Computed values

r2SCAN meta-GGA predicts that an O atom (bonded to 4 In; to 3 In without the defect; 3.07 Å from the defect) at an O vacancy holding one H (charge +1; as H on metal; the missing O was bonded to 1 In, 1 Ga and 2 Zn; nearest metals Zn at 1.6 Å, In at 2.2 Å, Zn at 2.6 Å, Ga at 3.1 Å and In at 3.4 Å) in InGaZnO4 quenched into the amorphous state at 270 K ps⁻¹ (remark: such values missed their lab check; a learned potential made the glass; includes a lasting rearrangement of the glass) has a ¹⁷O quadrupolar coupling constant C_Q of 3.07 MHz and an electric-field-gradient (EFG) asymmetry η of 0.85.